{"formula": "Ag2ZnSiH8", "sg": "P3m1, no. 156", "case": "on the lattice of Ag2ZnGeH8", "xc": "LDA", "N(E) within ~0.4 eV of E_F [states/eV per atom]": 0.131}
{"formula": "Ag3CdNiSe4", "sg": "P-43m", "case": "no spin", "xc": "PBE", "N(E) within ~0.4 eV of E_F [states/eV per atom]": 0.771}
{"formula": "NbWAl10", "sg": "P312, no. 149", "case": "+0.75% biaxial strain in the (0001) plane", "xc": "WC", "remark": "doubtful", "N(E) within ~0.4 eV of E_F [states/eV per atom]": 0.314}
{"formula": "TiCo6Ge6", "sg": "P6/mmm", "xc": "PBE", "N(E) within ~0.4 eV of E_F [states/eV per atom]": 0.769}
{"formula": "C14 SrMg2", "sg": "P63/mmc, no. 194", "xc": "optB88-vdW", "N(E) within ~0.4 eV of E_F [states/eV per atom]": 0.746}
{"formula": "Mo3TaS6Se2", "sg": "P3m1, no. 156", "case": "-3% biaxial strain in the (0001) plane", "xc": "PBE", "N(E) within ~0.4 eV of E_F [states/eV per atom]": 0.183}
{"formula": "RuCoNi2Si8", "sg": "P4mm, no. 99", "case": "-0.5% biaxial strain in the (001) plane", "xc": "PBE", "N(E) within ~0.4 eV of E_F [states/eV per atom]": 0.297, "strain energy [meV/atom]": 0.323, "average in-plane stress (tensile positive) [GPa]": -0.878}
{"formula": "FePt3", "sg": "P4/mmm, no. 123", "case": "+1.6% uniaxial strain along [001], other dimensions held", "expt.": "unstrained FePt3 (Cu3Au type, Pm-3m): ordered moment 3.3 μB (for Fe, 0 K, saturation moment)", "xc": "PBEsol", "N(E) within ~0.4 eV of E_F [states/eV per atom]": 0.966, "maximum atom-resolved spin moment [Bohr magnetons]": 3.248, "strain energy [meV/atom]": 3.905, "uniaxial stress σ (positive in tension) [GPa]": 5.514}
{"formula": "VTe2", "case": "sheet", "xc": "PW91", "N(E) within ~0.4 eV of E_F [states/eV per atom]": 0.773, "maximum atom-resolved spin moment [Bohr magnetons]": 0.001}
{"formula": "LiMnVF6", "sg": "P42nm, no. 102", "case": "-2.25% biaxial strain in the (110) plane", "xc": "r²SCAN", "N(E) within ~0.4 eV of E_F [states/eV per atom]": 0.379, "degree of spin polarisation around E_F [%]": 100, "maximum atom-resolved spin moment [Bohr magnetons]": 4.561, "strain energy [meV/atom]": 7.789, "average in-plane stress (tensile positive) [GPa]": -4.592}
{"formula": "TiTaNbCo9", "sg": "P4mm, no. 99", "case": "+3% biaxial strain in the (110) plane, other dimensions held", "xc": "PW91", "N(E) within ~0.4 eV of E_F [states/eV per atom]": 1.204}
{"formula": "Ru8CuAl7", "sg": "I4/mmm, no. 139", "case": "+0.5% biaxial strain in the (001) plane", "xc": "r²SCAN", "N(E) within ~0.4 eV of E_F [states/eV per atom]": 0.800, "strain energy [meV/atom]": 0.726, "average in-plane stress (tensile positive) [GPa]": 1.719}